BBr3 (space group P63/m), at 4 GPa by HSE06+D3 => relative volume change -29.29 %